First-principles data

compound & symmetry & case & functional & remark & surface energy [J/m²] \\
\hline
CaPd$_2$In$_7$(100) slab & I4/mmm, no. 139 & 6.9-Å-thick slab & rev-vdW-DF2 & doubtful: it includes the strain energy of another functional's geometry & 0.8 \\
WAlO4 & C2/m & (110) surface, 9.7 Å film & DFT-r2SCAN & - & 1.6 \\
LaCo$_2$Ga$_5$(010) slab & Immm, no. 71 & 10.2-Å-thick slab & DFT-r2SCAN & - & 1.4 \\
In4GaAs4Sb & I-4m2 & (100) surface, 6.5 Å film & DFT-HSE06 & doubtful: it includes the strain energy of another functional's geometry & 0.5 \\
Sc$_2$ZnGa(110) slab & Fm-3m, no. 225 & 9.3-Å-thick slab & N12 & doubtful: it includes the strain energy of another functional's geometry & 1.5 \\
HfZr$_2$MoC$_4$(010) slab & C2/m, no. 12 & 8.1-Å-thick slab & DFT-HSE06 & doubtful: it includes the strain energy of another functional's geometry & 3.1 \\
ScMnSi(001) slab & P4/nmm, no. 129 & 13.3-Å-thick slab & DFT-r2SCAN & doubtful: it includes the strain energy of another functional's geometry & 1.1 \\
EuHg & Pm-3m & (110) surface, 5.4 Å film & DFT-HSE06 & doubtful: it includes the strain energy of another functional's geometry & 0.5 \\